First-principles data

ZrTiSi4 in C2/m by r2SCAN → density of states within about 0.2 eV of the Fermi level 0.555 states/eV per atom, Drude plasma energy (mean over directions) 5.494 eV, resistivity times mean free path, ρλ (mean over directions) 11.18 10⁻¹⁶ Ω m²
NbIrNiZn in I-4m2 by LAK → density of states within about 0.2 eV of the Fermi level 0.361 states/eV per atom, mean Fermi velocity 2.125 10⁵ m/s